DFT results

Calculations on a knocked-on tellurium atom in Sb2Te3 (tetradymite structure, site with 6 Sb neighbours, 140 atoms, T = 0 K, r2SCAN+rVV10 lattice, knock-on along [0.07 -1 0.93 0.13] at 47° to the closest bond direction, path passing 1.9 Å from the Te atom 4.0 Å ahead, one run, E_PKA = 13.1 eV) with r²SCAN (remark: not checked against measurements) yield a max. PE over trajectory frames (perfect lattice taken as zero) of 9.63 eV.

With RPBE on r2SCAN geometries, we obtain for a knocked-on nitrogen atom in GaN (P63mc) (hexagonal wurtzite lattice, struck atom bound to 4 gallium atoms, cell of 192 atoms at 0 K, knocked towards one of them at roughly 3° to the bond line, 3° from heading straight for a bonded atom and 71° from the hexagonal axis, initial line of flight missing the gallium atom 1.9 Å ahead by 0.1 Å, a single recoil of 29.7 eV) (remark: not checked against measurements) a max. PE over trajectory frames (perfect lattice taken as zero) of 25.00 eV.

Calculations on a knocked-on nitrogen atom in BN (F-43m) (E_recoil = 29.7 eV, single run, T = 0 K, N = 184 atoms, CN = 4 (B), PKA direction [1 0.08 0.09], 55° off the PKA→B bond vector, impact parameter b = 0.5 Å to N 3.6 Å ahead) with HSE06 on r2SCAN geometries (remark: not checked against measurements) yield a max. PE over trajectory frames (perfect lattice taken as zero) of 26.17 eV.